Calculated properties

DD-RSH-CAM gives Sr on the In site in In3AlAs4 (P-43m, cubic) (an ordered alloy) a nearest-neighbour distance d_NN of Sr (neighbour: As), charge +1 of 2.89 angstrom, a displacement of Sr from the lattice site in charge state +1 of 0.88 angstrom, a nearest-neighbour distance d_NN of Sr (neighbour: As), charge 0 of 2.89 angstrom, a displacement of Sr from the lattice site in charge state 0 of 0.53 angstrom, a nearest-neighbour distance d_NN of Sr (neighbour: As), charge -1 of 2.87 angstrom and a displacement of Sr from the lattice site in charge state -1 of 0.07 angstrom.